First-principles data

Sc-doped α-PbO₂-type TiO₂ (2 Sc_Ti + 1 V_O per 8 f.u.), stress-free P1 structure, lowest-energy arrangement identified by r2SCAN+rVV10 (remark: not checked against measurements; the α-PbO2-type cell is partly reconstructed; the α-PbO2-type cell's phonons weren't tested) -> smallest unit cell dimension 4.914 angstrom, second-longest lattice constant 4.950 angstrom, length of the longest unit-cell vector 5.147 angstrom, cell volume per formula unit 30.84 Å^3, greatest distance of any atom from its ideal site 1.10 angstrom
amorphous MgSiO₃ with one added Ru atom, charge state +1, averaged over cells by DD-PBE0 on r2SCAN geometries (remark: not checked against measurements; a learned potential made the glass; a lower path may be missing) -> migration barrier over 10 Å from the lowest-energy site 2.00 eV
zero-bias MIM junction of FE Hf₀.₅Zr₀.₅O₂(001) (Pca2_1) with Mo(110) on both sides, 8 cation planes thick, ordered alloy, bcc Mo strained to fit the film, abrupt single-domain model, polarization counted from cubic fluorite, with W in place of all the outermost cations and 1 O added for each outermost cation at its top interface, polarized away from the top interface by PBEsol on r2SCAN+rVV10 geometries (remark: not checked against measurements; the film became distorted at an interface) -> shift in the top-electrode electron injection barrier, referenced to the stoichiometric interface 0.54 eV
silicon(110) surface (Fd3̄m), Si atom 2.06 Å beneath the top atom of a relaxed 1×1 slab, 19.2 Å thick, cleaved across a 1.92 Å interlayer gap by r²SCAN -> atomic displacement along the outward surface normal from the bulk-truncated position 0.05 angstrom, magnitude of the lateral shift from the unrelaxed bulk position 0.04 angstrom, Bader charge 0.09 e, minimum Si-Si distance 2.347 angstrom
pseudomorphic Rh/c-TaN(100) with a clean substrate surface by RPBE (remark: the same calculation in r2SCAN+rVV10 missed its lab check on wetting; depends on the slab's thickness, as the crystal is unstable; includes a change of the substrate itself; a form with a torn or sheared substrate is lower; a soft, vacancy-free slab, unlike the real crystal; the slab's layers can slide, which moves energies by 0.2 eV) -> layer 2 addition energy per atom, relative to the equilibrium bulk metal 0.59 eV
bare Ru(0001) surface, bis(ethylcyclopentadienyl)ruthenium adsorbed on a full inhibitor layer of trimethylamine (bound by NMe3 → C3H8N* + ½ H2; 3.2 per nm²), less one molecule per cell,, 10 Pa gas pressure, 1.57 nm² cell by transition-state theory on optB88-vdW//r2SCAN+rVV10 (remark: not checked against measurements; with estimated vibrations) -> log10 θ_mol,eq (fractional, non-reactive) at 250 °C -4.7
polar orthorhombic Hf₀.₅Zr₀.₅O₂ (space group 29) with a cation-site Ce fraction of 6.25%, (111) film, 0% biaxial strain, Hf₁₅Zr₁₅Ce₂O₆₄ SQS cell, homogeneous polarization switching with polar and spacer layers interchanged by GGA-PBEsol (remark: not checked against measurements) -> polarization switching barrier 46.8 meV per formula unit, energy difference between the reversed and initial states at fixed dopant positions -0.3 meV per formula unit, ½ΔP on switching, c-axis component 51.5 μC/cm2
fluorinated β-Ga2O3(010), with 11.6 F per nm², reaction Ga* + 3 F* + 2 CH3CN(g) → Ga vacancy + GaF3(CH3CN)2(g) at a top Ga atom (originally bonded to 3 F and 2 O), 1.37 nm² cell by ωB97M-V//r2SCAN+rVV10 (remark: not checked against measurements; the surface is metastable, as it has a lower form) -> overall reaction energy, normalised to the number of atoms removed 3.30 eV